Computed values

With optB88-vdW, we obtain for a neutral Au interstitial in SrAu2O4 (I41/a) (28-atom cell) (remark: doubtful: the moment doesn't fit the electron count, so bands are partly filled on this k-mesh) a net spin moment of the cell of 0.787 μB and a largest spin moment on one atom of 0.109 μB.

With r2SCAN meta-GGA, we obtain for a neutral vacant Ge site (Va(Ge)) in GeMg2O6Si (R3) (40-atom cell) a net spin moment of the cell of 4 μB and a largest spin moment on one atom of 0.532 μB.

Calculations on the neutral C self-interstitial (C(i)) in graphite (C) (P63/mmc) (36-atom cell) with DFT-LDA yield a net spin moment of the cell of 2 μB and a largest spin moment on one atom of 0.103 μB.

With PBE+D3(BJ), we obtain for Cd at the Au position (Cd(Au)) in P-AuBr (under +1.2% of biaxial strain in the (001) plane, 6.25% Cd) a net spin moment of the cell of 1.002 μB and a largest spin moment on one atom of 0.195 μB.

Calculations on Mg at the In position (Mg(In)) (site 2 of 2) in Al2GaIn2N5 (R3m) (1 in 6) with DFT (PBEsol) (remark: doubtful) yield a net spin moment of the cell of 0.195 μB and a largest spin moment on one atom of 0.041 μB.

With PBE+D3, we obtain for Sb substituting for Te in BaCd2CTe (P3m1) (1 in 6) (remark: doubtful: the moment doesn't fit the electron count, so bands are partly filled on this k-mesh) a net spin moment of the cell of 0.545 μB and a largest spin moment on one atom of 0.077 μB.

Calculations on a neutral vacant Al site (Va(Al)) (next to 2 As and 2 Sb) in Al5As3PSb (P1) (30-atom cell) with DFT (PBEsol) (remark: doubtful) yield a net spin moment of the cell of 0.082 μB and a largest spin moment on one atom of 0.010 μB.

Calculations on a neutral vacant As site (Va(As)) in As2MnO6 (P-31m) (27-atom cell) with DFT (PBE) yield a net spin moment of the cell of 10 μB and a largest spin moment on one atom of 2.567 μB.

With DFT (PBE), we obtain for Sb at the Ti position (Sb(Ti)) (site 1 of 2) in BaO6SrTi2 (R3m) (1 in 6) (remark: doubtful) a net spin moment of the cell of 0.192 μB and a largest spin moment on one atom of 0.059 μB.

Calculations on Hg at the In position (Hg(In)) (next to 3 As and 1 P) in As3Ga2In2P (R3m) (1 in 8) with DFT (PBE) (remark: doubtful: the moment doesn't fit the electron count, so bands are partly filled on this k-mesh) yield a net spin moment of the cell of 0.630 μB and a largest spin moment on one atom of 0.072 μB.

With DFT (PBE), we obtain for Zn substituting for Pt in La3GdPt4Bi4 (P-43m) (1 in 8) a net spin moment of the cell of 13.93 μB and a largest spin moment on one atom of 6.929 μB.

Calculations on Ta at the Pt position (Ta(Pt)) in a sheet of PtTe2 (1 in 12) with DFT (PBE) yield a net spin moment of the cell of 0.999 μB and a largest spin moment on one atom of 0.385 μB.

With DFT (PBEsol), we obtain for Cu at the Zn position (Cu(Zn)) (site 3 of 4) in MgO3Zn2 (P3m1) (25% Cu) (remark: doubtful) a net spin moment of the cell of 0.357 μB and a largest spin moment on one atom of 0.204 μB.

With r2SCAN+rVV10, we obtain for a neutral vacant Hf site (Va(Hf)) in HfO4Ti (Pmc21) (24-atom cell) a net spin moment of the cell of 2 μB and a largest spin moment on one atom of 0.756 μB.

Calculations on a neutral vacant P site (Va(P)) in B4N3P (P-43m) (64-atom cell) with DFT (PBE) (remark: doubtful) yield a net spin moment of the cell of 0.417 μB and a largest spin moment on one atom of 0.024 μB.

With DFT-LDA, we obtain for a neutral Ti vacancy in TiSiO4 (I-4) (24-atom cell) a net spin moment of the cell of 3.998 μB and a largest spin moment on one atom of 0.658 μB.